Computed values

According to HSE06 hybrid DFT, the (101̄0) facet of hexagonal Ca₃ZnAl₃Ge₂ (space group P6̄2m) (d_slab = 12.1 Å) has a mean density of states in a window of roughly ±0.2 eV centred on EF of 0.183 states/eV per atom. At the r2SCAN meta-GGA level, the (001) facet of tetragonal ZrVGe (space group I4/mmm) (d_slab = 7.2 Å) shows a work function Φ of 3.0 eV. According to r2SCAN meta-GGA, Pt substituting for Ni in Rb2NaNiF6 (space group Fm-3m) (1 in 4) has a ⟨dNN⟩ (dopant site, 6-fold coordination) of 1.939 Å. According to DFT (PBEsol), BaSr3Pd4Te4 (space group C2) has an enthalpy of formation of -1.1 eV per atom. At the OFR2 level, Al-site Sn (SnAl) (next to 11 Al and 1 Ni) in tetragonal NiAl₈ (space group I4/mmm) (1/24 substitution) (remark: doubtful: it includes the strain energy of another functional's geometry) shows a substitutional energy of 1.0 eV. According to HSE03, the (010) facet of orthorhombic NaO₃ (space group Imm2) (d_slab = 10.8 Å) has a mean density of states in a window of roughly ±0.2 eV centred on EF of 0.261 states/eV per atom. According to AM05, hexagonal Yb₇Au₃ (space group P6₃mc) has a mean density of states in a window of roughly ±0.4 eV centred on EF of 0.560 states/eV per atom. According to HSE06 hybrid DFT, rhombohedral Pd₃Tl₂SeS (space group R3m) has a calculated band gap of 0.0 eV. According to r2SCAN meta-GGA, orthorhombic V₂AlFe₅ (space group C222) (remark: doubtful) has a volumetric mass density of 6.852 g/cm3, an average distance from each atom to its closest neighbor of 2.466 Å, an a-axis lattice constant of 4.946 Å, a unit cell dimension b of 8.090 Å, a c-axis length of 4.943 Å and an Al–neighbour distance averaged over the 12 closest atoms of 2.611 Å. At the r2SCAN meta-GGA level, Hf4ZnAlN2 (space group P-6m2) shows an a-axis lattice constant of 3.203 Å, a c-axis length of 14.01 Å, a volumetric mass density of 11.13 g/cm3, an average distance from each atom to its closest neighbor of 2.401 Å and a shortest nearest-neighbor distance of 2.222 Å. At the r²SCAN+D3(BJ)-ATM level, monoclinic ZnInGeAs₃ (space group Cm) shows an enthalpy of formation of -0.2 eV per atom. According to PBEsol+DMFT, the (110) facet of cubic MnFeAs (space group F4̄3m) (d_slab = 9.6 Å) has a largest screened d-shell local moment in the paramagnetic phase of 3.336 μB and a max. d-shell μ_inst of 3.541 μB. At the AM05 level, trigonal Ba₃Ti₂MnO₉ (space group P3̄m1) shows a highest spin moment of any atom of 2.632 μB. At the r2SCAN meta-GGA level, the (001) facet of tetragonal YNi₂Zn₄ (space group P4₂/mnm) (d_slab = 10.1 Å) shows an average distance from each atom to its closest neighbor of 2.496 Å, a slab thickness between the outermost nuclei of 8.080 Å and a shortest nearest-neighbor distance of 2.425 Å. According to r2SCAN meta-GGA, Si-site Co (CoSi) in γ-Nb₅Si₃ (1/12 substitution) has an a-axis lattice constant of 7.542 Å, a c-axis length of 5.240 Å, a ⟨dNN⟩ (dopant site, 11-fold coordination) of 2.720 Å and a ΔV/V (per-atom volumes) of -0.299 %. According to DFT (PBEsol), Mn2Fe3Pt2Ni3 (space group P4mm) (remark: not the ground state) has a net spin moment of 1.5 Bohr magnetons per atom.